When the Co(iPr-dad)2/SiH4/H2 thermal ALD process for CoSi2 on CoSi2(110) with mixed Co/Si termination (doses: 10 Pa for 2 s then 100 Pa for 10 s then 100 Pa for 10 s, with 5 s purges, iPr-dad: 1,4-diisopropyl-1,4-diazabutadiene) is calculated with a mean-field microkinetic model on r²SCAN+rVV10//rev-vdW-DF2 (worse than guessing on published processes) (remark: this model missed its lab check; the model has no sink for the precursor's carbon, so any that stays limits growth; no growth of CoSi2, with solid Si3N4 favoured; that may be false, as this functional puts deposition too far uphill), the net Co GPC at 100 °C is 0.00 atoms/nm², the net Si GPC at 100 °C is 0.00 atoms/nm², the net Co GPC at 200 °C is 0.00 atoms/nm², the net Si GPC at 200 °C is 0.00 atoms/nm², the net Co GPC at 300 °C is 0.00 atoms/nm² and the net Si GPC at 300 °C is 0.00 atoms/nm². When thermal (plasma-free) ALD of Co on Co(0001), Co(CH2CHCH2)(CO)3 + HCOOH chemistry (doses: 10 Pa for 2 s then 100 Pa for 10 s, with 5 s purges) is calculated with a mean-field microkinetic model on r²SCAN+rVV10//rev-vdW-DF2 (worse than guessing on published processes) (remark: this model missed its lab check; the model has no sink for the precursor's carbon, so any that stays limits growth; saturation is unsure, as dense layers rebuild the surface; no growth of Co, with solid C favoured; that may be false, as this functional puts deposition too far uphill), the net Co GPC at 100 °C is 0.00 atoms/nm².